DFT results

Task: estimate the rVV10 result for Fe(Pt) (site 2 of 2) in Pt2Hf2Se3Te5 (P1, triclinic) (1 out of 4).
Answer: substitution energy 0.86 eV